compound	space group	method	result
C$_5$H$_8$FNO$_2$	P2$_1$2$_1$2$_1$	r²SCAN+rVV10	mean Bader charge (C) 0.55 e; mean Bader charge (H) 0.20 e; mean Bader charge (O) -1.28 e; mean Bader charge (N) -1.10 e; mean Bader charge (F) -0.68 e
ScZrMn$_{17}$	P1	r2SCAN meta-GGA	mean Bader charge (Sc) 1.57 e; mean Bader charge (Zr) 1.40 e; mean Bader charge (Mn) -0.17 e